Calculated properties

Compound & System & Method & Distance from Sb to P (the 4 nearest P) [Å] & Stretching force constant between Sb and P (the 4 nearest P) [eV/Å²] \\
\hline
zinc-blende GaP & antimony atom occupying a gallium lattice site, q = +2 & PBEsol & 2.51 & 7.0 \\
zinc-blende InP & antimony atom occupying an indium lattice site, q = +2 & HSE06 & 2.52 & 6.3 \\